Simulation summary

compound & symmetry & system & functional & remark & result \\
\hline
amorphous InGaZnO4 of low density (4.75 g/cm³) & - & 19 O atoms (those within 4 Å of the defect) at an O vacancy holding one H (charge +1; as H on metal; the missing O was bonded to 2 Ga and 1 Zn; nearest metals Zn at 2.0 Å, Ga at 2.5 Å, Ga at 3.3 Å, In at 3.6 Å and In at 3.7 Å) & r2SCAN meta-GGA & not checked against measurements; a learned potential made the glass; includes a lasting rearrangement of the glass; without the cell's charged background, about 0.2 eV higher per unit of positive charge & mean O 1s binding energy shift in the initial-state approximation, relative to the same atoms without the defect -0.10 eV \\
amorphous InZnO_x (In/Zn = 1/5) & - & Zn atom (neighbours O at 1.91, 1.95 and 1.96 Å; H at 1.73 Å; nearest metal Zn at 2.97 Å; 1.73 Å from the defect) at interstitial H (charge 0; as H on metal; nearest metals Zn at 1.7 Å, Zn at 1.7 Å, Zn at 2.4 Å, Zn at 2.7 Å and Zn at 2.8 Å) & HSE06 on r²SCAN geometries & a learned potential made the glass; the isotropic part lacks core polarization; this form is never the stable one in HSE06 & isotropic ⁶⁷Zn hyperfine coupling constant -36.2 MHz; ⁶⁷Zn hyperfine principal value (smallest in magnitude) -20.7 MHz; ⁶⁷Zn hyperfine principal value (intermediate in magnitude) -38.3 MHz; ⁶⁷Zn hyperfine tensor eigenvalue of greatest magnitude -49.6 MHz \\
BN & F-43m & Zn migration by the interstitial mechanism, path: the lowest for long-range travel, charge +2 & HSE06 hybrid DFT & a rival form or path lies close; not checked against measurements & migration volume (positive if pressure raises the barrier) 1.5 Å^3; strain derivative of the migration barrier for biaxial strain in the (001) plane (tensile positive), minimum over orientations -88 meV/%; highest slope of migration energy vs. tensile biaxial strain in the (001) plane among hop orientations -45 meV/%; min. dE_m/dε over orientations (uniaxial stress ∥ [110], tensile ε > 0) -171 meV/%; max. dE_m/dε over orientations (uniaxial stress ∥ [110], tensile ε > 0) 82 meV/% \\
initially bare Al(100), after adsorbing 18.9 F per nm² & - & reaction HF(g) → F(surface) + 1/2 H2(g), 1.27 nm² cell & rev-vdW-DF2//r²SCAN+rVV10 & r2SCAN+rVV10 missed its lab check; a rebuilt layer, which a real surface needn't reach & ΔE$_r$ averaged over coverage from 0 to this value -1.92 eV \\
the fcc Rh(111) / 3.6 C atoms per nm² / fcc Rh(111) junction & - & listed from the bottom up, close-packed rows parallel, the two leads aligned & LAK + Landauer transport & the same calculation in r2SCAN missed its lab check on sharp joins of pure metals; an idealized interface & resistance-area product 0.127 fΩ m²; average electron reflection coefficient 21.9 %; area-normalised Landauer conductance, G/A 1.731 ×10¹⁵ S/m² \\
amorphous InZnO_x (In/Zn = 1/3) & - & Zn atom (bonded to 4 O; 2.53 Å from the defect) at interstitial H (charge -1; as a hydroxyl; nearest metals Zn at 2.4 Å, Zn at 2.5 Å, Zn at 2.6 Å, Zn at 2.6 Å and Zn at 2.7 Å) & r2SCAN meta-GGA & such values missed their lab check; a learned potential made the glass; it may ionize in a larger cell; metals trap two of the electrons, and in HSE06 such forms are almost never as stable as charge +1 & ⁶⁷Zn NQCC (C_Q) -16.3 MHz; electric-field-gradient (EFG) asymmetry η 0.85 \\
amorphous InZnO_x (In/Zn = 1/2) & - & O atom (neighbours Zn at 1.91 Å (which has 4 O), Zn at 1.95 Å (3 O), Zn at 1.98 Å (4 O), In at 2.15 Å (6 O); 2.37 Å from the defect) at an O vacancy holding one H (charge -1; as H on metal; the missing O was bonded to 2 In and 2 Zn; nearest metals Zn at 1.9 Å, Zn at 2.0 Å, In at 2.2 Å, In at 2.4 Å and Zn at 3.3 Å) & r2SCAN meta-GGA & not checked against measurements; a learned potential made the glass; it may ionize in a larger cell; metals trap two of the electrons, and in HSE06 such forms are almost never as stable as charge +1; without the cell's charged background, about 0.2 eV higher per unit of positive charge; with the core hole its sign may differ & initial-state contribution to the O 1s binding energy shift from the average over O atoms in the defect-free film 0.16 eV; initial-state chemical shift of the O 1s XPS binding energy from the same atom's defect-free value 0.34 eV \\
PF$_2$* ⟶ PF* + F* at the Si-terminated (011) facet of IrSi (lattice constants b < a < c) & - & - & harmonic transition-state theory on rev-vdW-DF2 & this method missed its lab check on barriers & log10 k$_{fwd}$ (s⁻¹) at 200 °C 9.0; log10 k$_{fwd}$ (s⁻¹) at 300 °C 9.6; log10 k$_{fwd}$ (s⁻¹) at 400 °C 10.1; base-10 logarithm of the per-site reverse rate constant in s⁻¹ at 300 °C and unit coverages 0.9 \\
amorphous In-Ga-Zn oxide (In:Ga:Zn = 3:1:2) & - & O atom (bonded to 2 In, 1 Ga and 1 Zn at 1.88 to 2.16 Å), defect-free, quenched sample 2 & LAK on r²SCAN geometries & such values missed their lab check; a learned potential made the glass & ¹⁷O quadrupole coupling constant (C_Q) 2.81 MHz \\
amorphous InGaZnO_x (In/Ga/Zn molar ratio 1/1/4) & - & O atom (neighbours Ga at 1.85 Å (which has 4 O), Zn at 1.96 Å (3 O), Zn at 1.99 Å (3 O), Zn at 1.99 Å (4 O); 2.73 Å from the defect) at an O vacancy holding one H (charge +1; as H on metal; the missing O was bonded to 1 Ga and 3 Zn; nearest metals Ga at 1.7 Å, Zn at 1.9 Å, Zn at 2.5 Å, Zn at 2.6 Å and Zn at 3.2 Å) & HSE06 on r²SCAN geometries & such values missed their lab check; a learned potential made the glass; includes a lasting rearrangement of the glass & ¹⁷O quadrupole coupling constant (C_Q) -2.20 MHz; electric-field-gradient (EFG) asymmetry η 0.37 \\
hydroxylated rutile SnO2(110), with 4.7 terminal OH and 4.7 bridging OH per nm², after adsorbing 6.2 HCl per nm² & - & 1.29 nm² surface cell & RPBE//r²SCAN+rVV10 & sensitive to the slab's thickness & change in vacuum level on surface modification, aligned to the potential in the slab interior 1.14 eV \\
monoclinic hafnium oxide & P2$_1$/c & pair made of substitutional lanthanum on the hafnium site and a hydrogen interstitial, charge +1, spin 1/2, about C1 symmetry, nucleus: O with 1 O at 2.09 Å and 4 Hf at 2.20 to 2.47 Å, 2.09 Å from the atom with the most spin & HSE06 hybrid DFT & - & spin-up minus spin-down p occupation in the atom's PAW sphere 0.389 electrons \\
two-atom system of uncharged Pd and I in free space & - & head-on approach along the lowest potential curve found, at the stated c.m. energy & scalar-relativistic r²SCAN & not checked against measurements & apsis of the collision at 1 eV 1.937 Å; apsis of the collision at 3 eV 1.856 Å; apsis of the collision at 10 eV 1.691 Å; apsis of the collision at 30 eV 1.482 Å; apsis of the collision at 100 eV 1.222 Å; apsis of the collision at 300 eV 0.980 Å \\
amorphous InGaZnO_x (In/Ga/Zn molar ratio 10/1/1) & - & In atom (bonded to 5 O at 2.07 to 2.36 Å), quenched sample no. 3, free of defects & HSE06 on r²SCAN geometries & such values missed their lab check, which had only other elements; a learned potential made the glass & indium-115 quadrupolar coupling C_Q -137 MHz \\
β-silicon nitride & - & pair made of substitutional carbon on the nitrogen site and substitutional carbon on the silicon site, charge +2, spin 1/2, on the N site with 3 Si at a mean 1.73 Å, about Cs symmetry, nucleus: Si with 4 N at 1.71 to 1.80 Å, 4.1 Å from the atom with the most spin, mean of 2 alike & DD-PBE0 on HSE06 geometries & - & net spin within the atom's Voronoi cell 0.005 electrons \\
CaCu$_5$ & P6/mmm & - & PBEsol + Boltzmann transport & the same calculation in r2SCAN missed its lab check & phonon-limited electron mean free path at 295 K along the a axis, calculated as ρλ divided by the phonon-limited resistivity 18.3 nm; electron mean free path λ along c at 295 K, from the ρλ product and the phonon-limited resistivity 17.8 nm; current-weighted electron MFP along a at 295 K 20.2 nm; current-weighted electron mean free path along the c axis at 295 K 18.2 nm \\
fully strained Al$_{0.5}$Ga$_{0.5}$N epilayer on GaN(0001) & - & Al atom (bonded to 4 N at 1.90 to 1.91 Å; 1.0 Å into the Al0.5Ga0.5N from the interface at the N face (000-1) of GaN) in a stack & PBEsol ΔSCF on HSE06 geometries & atoms' shifts narrowly missed their lab check; one small model of the interface; the alloy is an ordered stand-in; the frozen core made Al's shifts 12% off in test molecules & aluminum 2p binding energy minus its average over the interior of the Al$_{0.5}$Ga$_{0.5}$N -0.08 eV; initial-state contribution to the Al 2p core-level shift relative to the mean line inside the Al$_{0.5}$Ga$_{0.5}$N -0.08 eV; core-hole screening contribution to the Al 2p shift with respect to the average line in the interior of the Al$_{0.5}$Ga$_{0.5}$N 0.00 eV \\
first transition state in the aqueous cleavage of the B-O bond of [B(OH)2F-OSiH3]⁻ (a cluster model of borosilicate glass) by water (helped by H3PO4) & - & 3 further explicit waters, etchant at 1 mol/L, dissociative path; at this point: B-O breaks & ωB97M-V/SMD//B3LYP-D4 & - & Wiberg bond index of the B–O bond to the leaving group 0.28; intrinsic atomic orbital (IAO) charge on the B center 0.98 e; intrinsic atomic orbital (IAO) charge of the departing oxygen -0.83 e \\
an O vacancy with added 2 H near the interface of amorphous Al2O3 on amorphous InGaZn4O7 & - & 0.7 Å into the amorphous Al2O3 from interface 1 & HISS & one site in one model; shallow levels aren't counted; the passivant doesn't stay bonded at the defect; includes a wider rearrangement of the stack & stable charge state at the VBM of amorphous InGaZn$_4$O$_7$ 4 e; q(E$_F$ = E$_{CBM}$), a-InGaZn$_4$O$_7$ 2 e \\
ordered Ga$_{0.125}$Al$_{0.875}$N & Cm & substitutional indium on the aluminum site, chemically ordered alloy, 2a site, 4 N neighbors, mean bond length 1.90 Å, elemental reservoirs & rev-vdW-DF2 with HSE06 band edges & not checked against measurements & E$_{form}$ (E$_F$ at midgap) 3.79 eV; equilibrium charge state for a mid-gap Fermi level 0.00 e \\
carbon & Fd$\bar{3}$m & substitutional molybdenum impurity, μ$_{tot}$(q = +2) = 0 μB, μ$_{tot}$(q = +1) = 1 μB & HSE06 hybrid DFT & - & total mass-weighted distortion ΔQ (+2/+1) 5.50 amu^½ Å; largest shift in atomic position between the relaxed +2 and +1 charge states 0.53 Å \\
the aqueous oxidation of the Ga-P bond of GaCl2(H2O)-PH2 (a cluster model of GaP) by Br2 & - & 3 further explicit waters, etchant at 1 mol/L, multistep oxidation & LC-ωPBE-D3(BJ)/SMD//B3LYP-D4 & this method missed its lab check; in ωB97M-V/SMD it lies below a neighboring minimum, so is no barrier from that side; includes the metal's uptake of water; the metal may hold too few waters & free energy of the second transition state (Ga–P bond breaking) relative to the isolated reactants at 25 °C -156.2 kJ/mol \\
3C-silicon carbide & - & pair made of substitutional nitrogen on the carbon site and the carbon vacancy, ground-state configuration along the migration path & GGA-PBEsol & a rival form or path lies close; the pair may not be bound; not checked against measurements & P$_{min}$ (q = +2, E$_F$ at VBM), lowest principal value of the elastic dipole tensor P$_{ij}$ (P > 0 for expansion) -8.4 eV; P$_2$ (principal elastic dipole components ordered P$_1$ ≤ P$_2$ ≤ P$_3$, positive = expansive), q = +2, E$_F$ = E$_{VBM}$ -8.2 eV; largest eigenvalue of the defect force-dipole tensor at charge +2, with the Fermi level at the valence band edge (positive when the defect expands the lattice) 1.2 eV \\
α-quartz SiO2(0001) with 9.7 geminal silanols per nm² & - & ordered monolayer of the aminosilane C6H17NSi (O-H* + R-SiMe2(NMe2) → O-SiMe2R* + HNMe2, R = ethyl), 3.25 molecules per nm², 2 per cell & optB88-vdW on rev-vdW-DF2 geometries & this kind of calculation missed its lab check; such changes were mostly too negative & ΔΦ (vacuum level shift, no band bending) -1.26 eV \\
gaseous GaH2Me & - & name: dihydrido(methyl)gallium & binary-encounter-Bethe (BEB) theory on Hartree-Fock orbitals with an ωB97M-V threshold & not checked against measurements & total electron-impact ionization cross section at the peak 6.93 Å²; peak position of the electron-impact ionization cross section 71 eV \\
PtAg$_3$ & Pm$\bar{3}$m & - & RPBE + Boltzmann transport with electron-phonon scattering & the same calculation in r2SCAN missed its lab check on Hall coefficients for a constant mean free path & ordinary R$_H$ (295 K, B → 0) -0.839 ×10⁻¹⁰ m³/C; Hall mobility limited by electron-phonon scattering at T = 295 K 27 cm² V⁻¹ s⁻¹ \\
amorphous Ta2O5 with 4.7 OH per nm², carrying the product of O-H* + Ru(tmm)(CO)3 → O-Ru(CO)3(tmm·H)* & - & reaction Ru(CO)3(tmm·H)* + H2 → Ru(CO)2(tmm·H)(H2)* + CO, 1.27 nm² cell & r²SCAN+rVV10 & one patch of a glass that a learned potential made; the slab has a lower form & product-state length of the newly formed Ru–H bond 2.02 Å \\
beta-Ga2O3 & C2/m & Co on Ga's site, octahedral Ga site, neutral, 1e20 defects/cm³ & PBEsol (partly with r²SCAN force constants) + T-matrix and Boltzmann transport & the same calculation in r2SCAN missed its lab check; the longest shear waves are probably too slow & average mass-only phonon-defect scattering rate at 1 THz 0.0022 ns⁻¹ \\
the aqueous cleavage of the Si-Si bond of Si(OH)F-Si on an edge of a ten-atom cage cut from silicon and capped with H, as on a (100) face (a cluster model of silicon) by F⁻ & - & 3 further explicit waters, etchant at 1 mol/L, associative path & PBE0-D3(BJ)/SMD//B3LYP-D4 & this method missed its lab check & ΔG‡(25 °C, largest rise from reactants or any earlier minimum) 29.2 kJ/mol; log10 of the Eyring rate constant per bond (s⁻¹) at 25 °C and 1 M etchant 7.7 \\
TiN(111), with a full layer of O in the places of the next N, and H on one O in three & - & bis(ethylcyclopentadienyl)ruthenium adsorbed, 0.93 nm² cell, gas at 10 Pa & transition-state theory on optB88-vdW//r²SCAN+rVV10 & not checked against measurements; crowded by its periodic images & base-10 logarithm of the equilibrium fractional coverage of the intact adsorbate at 250 °C, without reactions -0.8 \\
bare Cu(111) vs. methylated a-SiO$_2$ as a SiOCH model (2.8 nm⁻² Si-CH$_3$, 1.4 nm⁻² OH) & - & initial uptake of RuO4 after the inhibitor pyridine (100 Pa; a layer with a one-molecule gap in each cell wherever it stays), P$_{prec}$ = 10 Pa & transition-state theory on optB88-vdW//r²SCAN+rVV10 (no better than guessing on published processes) & r2SCAN+rVV10 missed its lab check on sticking probabilities; first steps on ideal surfaces, not a film's selectivity; one patch of a glass that a learned potential made; the slab may have a lower form; this approach missed its lab check on selectivity; uptake on Cu(111) is rough; uptake on SiOCH may be too low & log10 of the uptake rate ratio of Cu(111) to SiOCH at 150 °C 12.0; log10 of the uptake rate ratio of Cu(111) to SiOCH at 250 °C 10.5; log10 of the uptake rate ratio of Cu(111) to SiOCH at 350 °C 9.5 \\
two-atom system of uncharged N and Ba in free space & - & zero of energy at infinitely separated atoms, lowest electronic state obtained & scalar-relativistic LDA & not checked against measurements & interaction potential at an internuclear distance of 0.5 Å 776.6 eV; interaction potential at an internuclear distance of 0.6 Å 441.9 eV; interaction potential at an internuclear distance of 0.7 Å 267.6 eV; interaction potential at an internuclear distance of 0.8 Å 167.4 eV; interaction potential at an internuclear distance of 0.9 Å 103.6 eV; interaction potential at an internuclear distance of 1 Å 62.17 eV \\